LAK predicts that NbVSn2O8 (niobium vanadium tin oxide) (Immm) (remark: doubtful: it includes the strain energy of another functional's geometry) has a formation energy referenced to the Immm phases of VSn3O8 and Nb3VO8 of -40.23 meV atom⁻¹.